formula; system; method; remark; segregation energy from the film's middle (negative if favorable) [eV per Al]
free-standing (010) slab of polar orthorhombic (Pca21) HfO2 with 6 cation layers; polar axis c, 2×1 cell, bare, doped with 1 Al for Hf and 1 interstitial H per 53 Å² cell, dopants in the outermost cation layer at the face with the higher vacuum level before doping; r2SCAN+rVV10; this method missed its lab check; -1.432
a free-standing (110) film of 6 cation layers cut from rutile (P42/mnm) SnO2; 2×1 cell, bare, doped with 2 Al for Sn and 1 O vacancy per 43 Å² cell, dopants in the outermost cation layer; PBEsol on r2SCAN+rVV10 geometries; the same calculation in r2SCAN+rVV10 missed its lab check; -0.189
unsupported 6-cation-layer slab model of the rutile (P42/mnm) TiO2 (110) surface; 2×1 cell, bare, doped with 1 Al for Ti and 1 F for O per 38 Å² cell, dopants in the outermost cation layer; r2SCAN on r2SCAN+rVV10 geometries; the same calculation in r2SCAN+rVV10 missed its lab check; -0.112
substrate-free ZrO2 film 6 cation layers thick, cut parallel to the (001) plane of the antipolar Pbca crystal; indexed on a 10.1 × 5.3 × 5.1 Å cell, bare, doped with 1 Al for Zr and 1 interstitial H per 53 Å² cell, dopants in the second cation layer; r2SCAN+rVV10; "this method missed its lab check; includes a lasting rearrangement of the host; includes a lasting rearrangement of the host with the dopants in the middle; includes a rearrangement of a face with the dopants in the middle"; -1.134